{"formula": "wurtzite AlN", "sg": "P63mc", "case": "Ca on Al's site next to Zn on Al's site, charge -1, spin 1/2, about Cs symmetry, nucleus: Al with 4 N at 1.88 to 1.90 Å, 3.21 Å from the atom with the most spin", "xc": "PBEsol on HSE06 geometries", "aluminum-27 nuclear quadrupole coupling eQV_zz/h [MHz]": 2.06, "site spin magnetisation (Voronoi-cell integration) [electrons]": 0.000}